Simulation summary

1. α-germanium telluride, +3% uniaxial strain along [11-20]: HSE computed band gap 0.58 eV [experiment: unstrained GeTe (R3m): optical gap = 0.5 eV]
2. CaTlN [P4/nmm, No. 129]: LDA computed band gap 0.00 eV
3. BaSn2O3 [C2/c, No. 15], +0.75% shear strain between [001] and [010]: DD-PBE0 computed band gap 2.06 eV
4. Zn5InTe [P4/mmm, No. 123]: GGA-PBEsol computed band gap 0.00 eV
5. In3Al3PSb5 [P3m1], on the lattice of In3Al3PAs5: GGA-PBEsol computed band gap 0.00 eV
6. Li2LuBiTe4 [P2/m, No. 10]: HSE computed band gap 1.78 eV
7. HfIrCu [Cmcm, No. 63], -1.6% biaxial strain in the (010) plane: HSE computed band gap 0.00 eV
8. Ta4Mo3 [R-3m], on the lattice of V4Mo3: r²SCAN computed band gap 0.00 eV
9. La2Sc2InN5 [R3m]: vdW-DF2 computed band gap 0.86 eV
10. Cu2Co2PtNi [P4/mmm, No. 123], -0.5% biaxial strain in the (001) plane: GGA-PBEsol computed band gap 0.00 eV
11. lead sesquioxide (Pb2O3) [P2_1/c, No. 14], +1% uniaxial strain along [100]: LDA computed band gap 1.05 eV
12. Zn5S4Te [I-4m2, No. 119]: r2SCAN+D3(BJ) computed band gap 1.61 eV
13. Y2Ag2Ga [Cmmm, No. 65]: HSEsol computed band gap 0.00 eV
14. Sr4Au [P2/m]: MS-B86bl computed band gap 0.00 eV
15. GeSi5N8 [F-43m, No. 216], at 2 GPa: HSE computed band gap 4.89 eV
16. Ba2CaH6 [Fm-3m, No. 225]: vdW-DF3-opt2 computed band gap 2.16 eV